Simulation summary

Formula & Symmetry & Functional & Calculated minimum direct energy gap [eV] & Calculated band gap including spin-orbit coupling [eV] \\
\hline
C5H6ClN3O & Pnma & HSE06 hybrid DFT & 5.24 & 5.22 \\